tetragonal AsLaPt5 in P4/mmm by r2SCAN => bulk modulus 170 GPa
monoclinic In2Sc6SnZn6 in C2/m by SevenNet-l3i5 (machine-learned potential) => bulk modulus 74 GPa
cubic LiRhSiZr in F-43m by HSE06 => bulk modulus 160 GPa
tetragonal AgAl2CuIr2 in P4mm by PET-OMat-S (machine-learned potential) => bulk modulus 153 GPa